First-principles data

formula; symmetry; system; functional; remark; result
intermetallic WPd7Pt; #44; -; PET-OMAD-S (machine-learned potential); -; "transverse sound velocity vt of the polycrystalline aggregate 2.337 km/s; Debye temperature derived from elastic moduli 320.0 K"
ordered ZrIrSi0.5Ge0.5; #31; -; mBEEF; -; average volume per atom 16.0 Å3/atom
intermetallic Hf4MoPd(101); #123; slab thickness = 9.4 Å; rev-vdW-DF2; -; DOS within ~0.2 eV of EF 1.282 states/eV per atom
intermetallic Y2RhZn6(11-20); #164; slab thickness = 8.4 Å; r2SCAN; -; DOS within ~0.2 eV of EF 0.584 states/eV per atom
MgY2O4 (magnesium yttrium oxide); #74; neutral Mg vacancy, 28-atom simulation cell; HSE06; doubtful: the cell, or its vacuum, may be too small for this result; "calculated largest energy gap near the Fermi level 2.799 eV; calculated energy gap between occupied and unoccupied states 1.927 eV"
TiPt3Se8 (titanium platinum selenide); #164; -; vdW-DF3-opt2; -; DOS within ~0.4 eV of EF 0.299 states/eV per atom
intermetallic CuAl8; -; slab model of the (100) surface, thickness ≈ 8 Å, indexed as {110} in the underlying cubic cell, Co substituted for the outermost Al; HSE06; -; "DOS within ~0.2 eV of EF 0.279 states/eV per atom; spin polarisation near the Fermi level 6.51 %; largest local spin magnetic moment μ_spin 1.873 Bohr magnetons"
AuK2I2Br3; #1; -; mBEEF; -; calculated band gap Eg 1.06 eV
Na3Ca3Sb2Bi; #189; -; PBEsol; -; hole effective mass (harmonic mean over directions) 0.239 m_e
W3NbS6Se2; #38; -; SG4; -; DOS within ~0.4 eV of EF 0.229 states/eV per atom
CdSn4Se5; -; (001) film, about 15 Å thick ({100} on the underlying cubic axes); r2SCAN; -; work function 4.18 eV
K2PbCr2O8; R-3m; neutral O vacancy (site 2 of 2), 26-atom cell; r2SCAN+rVV10; -; "net μ_spin per cell 2 Bohr magnetons; largest local spin magnetic moment μ_spin 1.250 Bohr magnetons"